| Compound | Symmetry | Theory | V/N [Å^3/atom] |
|---|---|---|---|
| trigonal zirconium titanium carbide (ZrTiC2) | P-3m1 | AM05 | 11 |
| Ag2AlSn | P4/mmm | r2SCAN+SOC | 19 |